Q: What does r2SCAN meta-GGA give for O interstitial near the amorphous HfO2/amorphous In2O3 interface (d = 3.0 Å from interface 2 into a-HfO2, first shell: 3 Hf / 1 O (charge 0), 3 Hf (charge -2)) (remark: one site in one model; a metastable level in HSE06; the same calculation in HSE06 missed its lab check)?
A: The E_t − E_v (-1/-2), a-In2O3 is 0.89 eV.